Relaxed structures from a DFT study of Al on In's site at the P core of the 90° Shockley partial in InP (F-43m)

They can include metastable forms and reference structures, such as a clean host or a free molecule. Learned potentials proposed many of the starting structures, and made any amorphous part.

The defect in the dipole's cell (AlIn287P288, charge +2, net moment 2 μB), relaxed in r2SCAN:
576
Lattice="20.4103 -20.5032 0.021 22.9027 20.5032 -0.0398 0 0 16.707" pbc="T T T"
P 11.421 -10.681 0.02
P 21.149 -7.26 0.001
P 28.306 -7.255 0.001
In 8.953 -6.4 0.013
In 30.693 -6.39 -0.002
P 37.694 -3.929 -0.002
P 8.859 -3.836 0.01
In 18.934 -2.989 -0.001
P 3.572 -0.446 0.021
P 19.32 -0.448 0.001
In 8.173 0.44 0.038
P 36.884 2.932 -0.009
P 22.06 2.985 -0.007
P 15.005 3.109 -0.012
In 17.386 3.908 -0.002
In 24.482 3.86 -0.01
P 31.884 6.346 0.037
P 17.442 6.448 0.006
P 24.595 6.414 -0.005
In 34.308 7.237 -0.009
In 19.837 7.284 -0.003
In 27.019 7.251 0
P 12.651 9.809 -0.013
P 19.843 9.833 0.004
P 27.053 9.814 -0.007
In 15.049 10.635 0.034
In 22.24 10.69 -0.01
In 29.473 10.665 0.005
P 22.186 13.249 -0.017
P 29.441 13.232 -0.018
In 17.396 14.028 -0.005
In 24.59 14.096 -0.024
In 19.64 17.492 -0.035
In 31.865 3.765 0.11
P 15.01 13.179 0.09
In 14.551 0.6 0.197
In 33.147 -3.083 0.262
P 33.924 -0.618 0.898
In 12.045 0.635 1.431
P 35.999 -0.631 1.735
P 12.749 -3.719 1.944
In 12.674 -6.311 2.036
In 29.623 -3.037 2.05
P 30.044 -0.498 2.001
In 25.371 0.443 1.994
In 40.857 0.445 2.027
P 11.435 3.065 2.005
In 6.753 3.903 2.029
In 13.799 3.972 2.044
In 9.064 7.307 2.034
In 23.227 17.506 2.044
P 22.863 20.056 2.027
P 17.633 -17.51 2.084
In 20.04 -16.649 2.087
P 19.917 -14.096 2.088
P 27.09 -14.059 2.072
In 15.032 -13.271 2.095
In 22.319 -13.238 2.086
P 15.04 -10.689 2.091
P 22.289 -10.684 2.086
P 29.449 -10.662 2.078
In 31.856 -9.868 2.08
In 10.217 -9.786 2.113
In 17.467 -9.827 2.092
In 24.686 -9.818 2.088
P 17.523 -7.258 2.097
P 24.724 -7.266 2.086
P 31.834 -7.33 2.072
P 10.236 -7.195 2.098
In 19.952 -6.406 2.09
In 27.122 -6.418 2.085
P 27.23 -3.863 2.074
P 5.219 -3.835 2.098
P 20.114 -3.845 2.092
In 36.495 -3.145 2.092
In 7.641 -2.963 2.131
In 22.547 -2.973 2.069
In 15.283 -2.944 2.064
P 15.851 -0.443 2.143
P 22.928 -0.429 2.058
In 4.759 0.433 2.111
In 18.242 0.428 2.124
P 4.399 2.977 2.067
P 18.496 2.981 2.089
P 25.703 2.987 2.063
In 35.546 3.714 2.077
In 28.165 3.803 2.066
In 20.896 3.852 2.088
P 35.511 6.311 2.067
P 21.001 6.408 2.088
P 28.244 6.373 2.079
P 13.845 6.496 2.083
In 30.676 7.222 2.13
In 16.256 7.276 2.096
In 23.404 7.274 2.086
P 16.249 9.817 2.118
P 23.435 9.833 2.082
P 30.707 9.806 2.093
In 18.642 10.667 2.094
In 25.847 10.683 2.08
P 18.589 13.218 2.094
P 25.81 13.247 2.069
In 20.975 14.085 2.074
In 28.225 14.102 2.072
P 20.841 16.642 2.055
In 34.221 -6.53 2.218
P 7.222 -0.413 2.219
P 33.035 2.879 2.25
P 34.137 -3.993 2.387
In 32.346 0.414 2.648
P 12.182 -0.401 3.851
P 39.572 -0.438 4.046
In 28.822 0.418 4.038
In 37.086 0.423 3.986
P 30.634 -4.058 4.142
In 11.608 -2.909 4.094
P 26.433 -0.44 4.132
In 1.135 0.432 4.143
P 14.907 2.986 4.122
P 36.855 2.966 4.146
P 7.917 3.125 4.145
In 39.293 3.836 4.125
In 10.304 3.977 4.097
P 10.262 6.504 4.122
P 24.439 16.64 4.138
In 19.63 17.523 4.127
P 21.234 -17.522 4.175
In 23.624 -16.651 4.175
P 16.279 -14.107 4.177
P 23.508 -14.103 4.176
In 18.698 -13.249 4.175
In 25.897 -13.241 4.171
P 11.425 -10.691 4.193
P 18.679 -10.689 4.176
P 25.856 -10.695 4.175
In 28.249 -9.858 4.17
In 13.837 -9.779 4.171
In 21.092 -9.832 4.175
P 21.142 -7.274 4.175
P 28.25 -7.322 4.175
P 13.866 -7.19 4.152
In 30.661 -6.579 4.18
In 16.318 -6.374 4.182
In 23.548 -6.405 4.173
In 9.027 -6.284 4.189
P 37.692 -3.9 4.195
P 16.439 -3.808 4.191
P 23.691 -3.849 4.168
P 9.055 -3.67 4.187
In 3.938 -3.009 4.177
In 18.912 -2.974 4.177
In 26.095 -2.987 4.161
P 3.548 -0.461 4.159
P 19.34 -0.438 4.238
In 14.64 0.426 4.202
In 21.777 0.433 4.178
P 29.355 2.936 4.184
P 22.081 2.982 4.167
In 17.311 3.836 4.168
In 24.503 3.851 4.156
P 31.88 6.341 4.243
P 17.405 6.392 4.184
P 24.614 6.412 4.165
In 19.805 7.25 4.176
In 34.311 7.223 4.162
In 12.661 7.319 4.167
In 27.036 7.262 4.165
P 19.828 9.805 4.179
P 27.079 9.834 4.163
P 12.638 9.854 4.168
In 15.053 10.629 4.21
In 22.225 10.672 4.171
In 29.501 10.708 4.173
P 22.175 13.231 4.163
P 29.505 13.293 4.155
In 17.394 14.049 4.185
In 24.577 14.081 4.155
In 8.262 0.618 4.317
In 31.849 3.762 4.333
P 15.023 13.165 4.261
In 32.921 -3.121 4.482
P 32.248 -0.634 5.127
In 10.965 0.634 5.801
P 30.17 -0.635 5.951
P 36.124 -0.503 6.134
In 40.819 0.431 6.14
In 29.585 -3.128 6.236
P 4.396 2.986 6.243
P 11.428 3.092 6.192
In 28.128 3.842 6.247
In 13.846 3.891 6.232
P 13.831 6.439 6.243
In 9.066 7.301 6.221
P 25.806 13.232 6.241
In 20.971 14.091 6.246
In 28.219 14.086 6.237
P 20.827 16.651 6.221
In 23.217 17.514 6.221
P 22.855 20.066 6.182
P 17.606 -17.52 6.258
In 20.021 -16.661 6.262
P 19.905 -14.105 6.267
P 27.09 -14.06 6.27
In 15.073 -13.227 6.266
In 22.309 -13.248 6.267
P 15.055 -10.659 6.257
P 22.279 -10.693 6.267
P 29.451 -10.665 6.26
In 31.854 -9.858 6.287
In 10.219 -9.79 6.28
In 17.481 -9.819 6.263
In 24.676 -9.83 6.262
P 17.532 -7.258 6.258
P 24.708 -7.278 6.265
P 31.842 -7.322 6.296
P 10.235 -7.198 6.276
In 19.957 -6.408 6.263
In 27.108 -6.447 6.266
In 12.672 -6.317 6.261
P 5.208 -3.855 6.256
P 20.108 -3.851 6.26
P 27.191 -3.896 6.263
P 12.741 -3.722 6.261
In 7.627 -2.977 6.254
In 22.533 -2.98 6.26
In 36.502 -3.05 6.274
In 15.254 -2.922 6.299
P 7.059 -0.455 6.294
P 22.933 -0.439 6.268
In 4.658 0.437 6.252
In 18.095 0.432 6.305
In 25.345 0.455 6.25
P 18.477 2.974 6.257
P 25.684 2.997 6.257
In 20.889 3.838 6.251
In 35.641 3.837 6.277
In 6.757 3.903 6.264
P 20.999 6.397 6.26
P 28.233 6.402 6.264
P 35.56 6.397 6.252
In 30.664 7.249 6.308
In 16.235 7.26 6.272
In 23.405 7.262 6.253
P 16.239 9.805 6.297
P 23.435 9.822 6.256
P 30.703 9.824 6.269
In 18.636 10.652 6.265
In 25.848 10.668 6.252
P 18.59 13.203 6.264
In 34.236 -6.521 6.367
P 15.616 -0.376 6.405
P 33.221 2.936 6.432
P 34.183 -3.98 6.483
In 33.843 0.46 6.822
P 10.534 -0.471 8.066
In 29.122 0.425 8.197
In 37.362 0.4 8.167
P 21.23 -17.525 8.349
In 25.896 -13.202 8.349
In 28.276 -9.811 8.347
P 13.894 -7.23 8.33
P 16.486 -3.843 8.348
In 11.283 -2.953 8.261
In 26.106 -2.962 8.347
P 39.751 -0.457 8.275
P 26.632 -0.434 8.263
In 1.126 0.425 8.332
In 21.739 0.436 8.335
P 36.882 2.931 8.346
P 7.94 2.997 8.325
P 22.062 2.983 8.346
P 29.39 2.965 8.316
P 15.005 3.111 8.339
In 39.294 3.85 8.321
In 10.284 3.947 8.296
In 17.386 3.909 8.35
In 24.484 3.858 8.343
P 24.596 6.413 8.349
P 10.255 6.477 8.305
In 34.309 7.237 8.346
In 12.66 7.282 8.332
In 19.836 7.284 8.349
P 12.645 9.818 8.344
P 27.055 9.811 8.348
In 22.239 10.69 8.343
P 22.184 13.249 8.335
P 29.442 13.231 8.335
In 17.392 14.03 8.35
In 24.589 14.095 8.328
P 24.457 16.655 8.307
In 19.633 17.49 8.32
In 23.62 -16.655 8.353
P 16.282 -14.095 8.359
P 23.516 -14.1 8.353
In 18.701 -13.24 8.358
P 11.421 -10.681 8.374
P 18.677 -10.679 8.357
P 25.877 -10.656 8.351
In 13.844 -9.806 8.353
In 21.09 -9.824 8.355
P 21.14 -7.264 8.357
P 28.304 -7.261 8.355
In 8.953 -6.4 8.366
In 16.338 -6.401 8.351
In 23.549 -6.4 8.355
In 30.702 -6.422 8.376
P 30.774 -3.858 8.379
P 37.683 -3.927 8.357
P 8.86 -3.836 8.363
P 23.699 -3.84 8.353
In 3.964 -2.996 8.35
In 18.939 -2.99 8.358
P 3.571 -0.447 8.374
P 19.322 -0.45 8.354
In 8.173 0.44 8.391
P 31.885 6.346 8.393
P 17.441 6.448 8.358
In 27.021 7.247 8.357
P 19.842 9.834 8.355
In 15.045 10.64 8.387
In 29.473 10.664 8.359
P 15.004 13.185 8.443
In 14.55 0.601 8.55
In 31.868 3.766 8.471
In 33.179 -3.083 8.642
P 33.928 -0.614 9.26
In 12.045 0.636 9.785
P 36.004 -0.63 10.094
P 12.749 -3.719 10.297
In 25.373 0.442 10.345
P 17.633 -17.51 10.437
In 20.041 -16.649 10.44
P 19.917 -14.096 10.442
P 27.09 -14.06 10.427
In 15.031 -13.272 10.449
In 22.319 -13.238 10.439
P 15.04 -10.69 10.445
P 22.289 -10.684 10.44
P 29.449 -10.663 10.434
In 31.856 -9.871 10.449
In 17.467 -9.827 10.448
In 24.686 -9.819 10.441
P 24.723 -7.267 10.44
In 19.952 -6.406 10.449
In 27.121 -6.42 10.438
In 12.673 -6.311 10.389
P 27.229 -3.865 10.434
In 22.547 -2.973 10.448
In 15.283 -2.945 10.417
P 30.039 -0.508 10.369
P 22.929 -0.429 10.413
In 40.86 0.446 10.383
P 4.399 2.977 10.421
P 18.496 2.981 10.441
P 25.703 2.986 10.419
P 11.435 3.066 10.359
In 35.544 3.71 10.434
In 28.166 3.799 10.438
In 6.753 3.903 10.383
In 20.895 3.852 10.439
In 13.799 3.973 10.395
P 35.51 6.308 10.421
P 21.001 6.408 10.44
P 28.244 6.37 10.44
P 13.845 6.497 10.435
In 9.063 7.306 10.389
In 16.256 7.277 10.447
In 23.404 7.274 10.438
P 23.435 9.833 10.434
P 30.707 9.806 10.448
In 18.642 10.667 10.446
In 25.847 10.683 10.433
P 18.589 13.217 10.446
P 25.81 13.247 10.421
In 20.975 14.085 10.427
In 28.225 14.102 10.425
P 20.841 16.641 10.407
In 23.227 17.506 10.396
P 22.865 20.056 10.382
In 10.217 -9.787 10.467
P 17.523 -7.258 10.453
P 31.836 -7.333 10.459
P 10.236 -7.196 10.452
P 5.218 -3.835 10.45
P 20.114 -3.845 10.457
In 36.499 -3.142 10.463
In 7.641 -2.964 10.484
In 29.625 -3.048 10.485
P 15.851 -0.443 10.495
In 4.758 0.433 10.464
In 18.243 0.428 10.476
In 30.676 7.222 10.485
P 16.249 9.817 10.468
In 34.225 -6.532 10.579
P 7.221 -0.413 10.572
P 33.034 2.867 10.61
P 34.144 -3.996 10.774
In 32.337 0.4 11.018
P 12.184 -0.402 12.205
In 37.087 0.424 12.342
In 11.607 -2.909 12.447
P 39.574 -0.438 12.402
In 28.818 0.392 12.415
P 21.235 -17.52 12.529
In 23.625 -16.649 12.529
P 16.281 -14.106 12.531
P 23.509 -14.101 12.53
In 18.701 -13.246 12.529
In 25.897 -13.238 12.526
P 11.424 -10.693 12.547
P 18.683 -10.686 12.53
P 25.857 -10.692 12.529
In 28.249 -9.856 12.526
In 13.836 -9.78 12.525
In 21.097 -9.828 12.53
P 21.151 -7.269 12.531
P 28.25 -7.319 12.529
P 13.865 -7.19 12.506
In 16.317 -6.374 12.537
In 23.557 -6.4 12.531
In 9.026 -6.284 12.542
P 16.435 -3.808 12.547
P 23.724 -3.845 12.537
P 9.054 -3.67 12.54
In 3.939 -3.009 12.53
In 18.907 -2.972 12.535
In 26.14 -2.99 12.546
P 3.549 -0.461 12.513
P 26.423 -0.439 12.487
In 1.137 0.433 12.498
In 21.776 0.436 12.532
P 14.907 2.985 12.474
P 22.079 2.985 12.521
P 36.858 2.967 12.501
P 7.917 3.125 12.499
In 17.311 3.837 12.52
In 39.296 3.837 12.479
In 24.5 3.851 12.51
In 10.303 3.976 12.451
P 17.405 6.392 12.535
P 24.612 6.413 12.519
P 10.263 6.503 12.476
In 19.805 7.25 12.527
In 34.31 7.221 12.516
In 12.663 7.312 12.523
In 27.034 7.264 12.52
P 12.644 9.844 12.528
P 19.828 9.805 12.53
P 27.078 9.835 12.517
In 22.225 10.672 12.524
In 29.5 10.709 12.527
P 22.176 13.231 12.515
P 29.504 13.294 12.508
In 17.399 14.046 12.541
In 24.577 14.082 12.507
P 24.44 16.64 12.49
In 19.64 17.525 12.482
In 30.653 -6.561 12.555
P 30.578 -4.032 12.632
P 37.705 -3.903 12.556
P 19.339 -0.436 12.592
In 14.642 0.426 12.554
P 29.359 2.913 12.552
P 31.879 6.338 12.597
In 15.057 10.623 12.565
P 15.031 13.159 12.616
In 8.262 0.618 12.671
In 31.849 3.758 12.69
In 32.905 -3.139 12.862
P 32.217 -0.666 13.505
In 10.964 0.633 14.152
P 30.126 -0.768 14.313
P 36.112 -0.504 14.482
In 40.821 0.433 14.495
P 11.428 3.091 14.546
P 22.856 20.067 14.537
P 17.61 -17.517 14.612
In 20.025 -16.656 14.615
P 19.911 -14.099 14.621
P 27.09 -14.059 14.623
In 15.074 -13.227 14.62
In 22.316 -13.238 14.62
P 15.056 -10.658 14.61
P 22.293 -10.68 14.621
P 29.452 -10.665 14.614
In 31.857 -9.864 14.642
In 10.218 -9.79 14.633
In 17.483 -9.817 14.617
In 24.692 -9.807 14.615
P 17.535 -7.256 14.612
P 10.234 -7.199 14.629
P 24.743 -7.249 14.618
In 19.96 -6.405 14.617
In 27.145 -6.396 14.619
In 12.671 -6.318 14.614
P 5.208 -3.855 14.61
P 20.113 -3.849 14.613
P 27.369 -3.834 14.618
P 12.738 -3.722 14.614
Al 29.631 -3.13 14.577
In 7.627 -2.977 14.607
In 22.539 -2.979 14.614
In 36.508 -3.049 14.628
P 7.059 -0.455 14.648
P 22.928 -0.437 14.622
In 4.658 0.438 14.606
In 25.338 0.459 14.605
P 4.396 2.987 14.597
P 18.475 2.976 14.61
P 25.681 3 14.61
In 20.887 3.84 14.604
In 28.127 3.839 14.602
In 35.642 3.835 14.63
In 6.757 3.904 14.617
In 13.848 3.885 14.586
P 13.834 6.432 14.597
P 20.997 6.399 14.613
P 28.232 6.399 14.617
P 35.56 6.396 14.606
In 9.067 7.3 14.575
In 16.237 7.256 14.626
In 23.403 7.262 14.606
P 23.434 9.823 14.609
P 30.702 9.824 14.622
In 18.639 10.65 14.619
In 25.847 10.671 14.605
P 18.596 13.2 14.619
P 25.805 13.234 14.594
In 20.975 14.091 14.6
In 28.219 14.086 14.591
P 20.835 16.651 14.575
In 23.222 17.515 14.575
P 31.848 -7.329 14.651
In 34.242 -6.532 14.722
In 15.249 -2.921 14.653
In 18.094 0.434 14.658
In 30.663 7.249 14.66
P 16.244 9.801 14.652
P 34.197 -3.992 14.84
P 15.616 -0.376 14.759
P 33.223 2.931 14.783
In 33.826 0.453 15.175
P 10.534 -0.472 16.419
In 29.116 0.399 16.525
In 37.355 0.399 16.515
P 30.723 -3.812 16.595
In 11.282 -2.953 16.616
P 39.746 -0.456 16.625
P 26.623 -0.43 16.619
In 10.284 3.946 16.649
P 21.232 -17.524 16.703
In 23.621 -16.653 16.707
P 16.284 -14.093 16.712
P 23.518 -14.097 16.706
In 18.703 -13.237 16.711
In 25.897 -13.198 16.701
P 18.681 -10.676 16.71
P 25.879 -10.652 16.704
In 13.844 -9.806 16.705
In 21.095 -9.82 16.707
In 28.278 -9.806 16.699
P 13.894 -7.23 16.683
In 16.337 -6.401 16.704
In 23.559 -6.395 16.704
P 16.482 -3.842 16.7
P 23.732 -3.836 16.691
In 3.965 -2.996 16.705
In 26.148 -2.965 16.67
In 1.127 0.427 16.686
In 21.737 0.44 16.689
P 29.393 2.945 16.658
P 7.94 2.997 16.678
In 39.296 3.851 16.674
P 10.256 6.476 16.658
In 12.663 7.275 16.685
P 24.458 16.656 16.663
